Calculated properties

Crystal & Functional & Remark & Result \\
\hline
CH3C(CH2)CH3* → CH3C(CH)CH3* + H* on Ru(10-15) & rev-vdW-DF2 & this method missed its lab check & Ea from the adsorbed reactant 0.57 eV; apparent activation energy relative to the gas-phase reactant -1.23 eV \\
CH3CHC* → CH2CHC* + H* on Mo(321) & optB88-vdW//rev-vdW-DF2 & the same calculation in rev-vdW-DF2 missed its lab check & Ea from the adsorbed reactant 0.21 eV \\